First-principles data

| crystal | symmetry | case | method | result |
|---|---|---|---|---|
| Y4GeAsSe2 | P2/m, monoclinic | - | DFT-PBEsol | ⟨d⟩ from the Y site to its 6 NNs 2.876 angstrom |
| wolframite-type MnMoO4 | - | (001) biaxial strain, ε∥ = -2.25%, ε⊥ = 0 | DFT-PBEsol | magnetic moment per atom 0.82 μB per atom |
| Ta3Si5Ge | C2, monoclinic | - | r²SCAN+SOC | formation energy per atom -0.40 eV per atom |
| C10H6Ga2F4N4 | C2/m, monoclinic | - | HISS | calculated E_gap 5.46 eV |